formula	symmetry	functional	static-limit birefringence Δn(0) at the HSE06 independent-particle level	n(0) (HSE06, IPA)	measured
Cu$_2$SiSe$_3$	Cc, #9	HSE06 with independent particles, at long wavelengths	0.072	2.78	-
Tl$_2$CoF$_5$	P4/mmm, #123	HSE06 with independent particles, at long wavelengths	0.012	1.73	-
Ruddlesden-Popper strontium orthotitanate	-	HSE06 with independent particles, at long wavelengths	0.036	2.01	-
double perovskite Ba$_2$TmNbO$_6$	-	HSE06 with independent particles, at long wavelengths	0.000	2.02	-
Ga$_2$SnTe	I$\bar{4}$2d, #122	HSE06 with independent particles, at long wavelengths	0.053	3.59	-
dolomite-type MnSn(BO$_3$)$_2$	-	HSE06 with independent particles, at long wavelengths	0.073	1.77	refractive index 1.854 (tusionite, at 589 nm)
calcite-type iron borate	-	HSE06 with independent particles, at long wavelengths	0.050	1.99	refractive index 2.1 (calcite type, single crystal, at 525 nm)
Tl$_2$MoF$_5$	C2/c, #15	HSE06 with independent particles, at long wavelengths	0.036	1.78	-
KSc2F7	Cmmm	HSE06 with independent particles, at long wavelengths	0.018	1.47	-
Cs$_2$KMoF$_6$	Fm$\bar{3}$m, #225	HSE06 with independent particles, at long wavelengths	0.000	1.52	-
AuInSe$_2$	I$\bar{4}$2m, #121	HSE06 with independent particles, at long wavelengths	0.024	2.61	-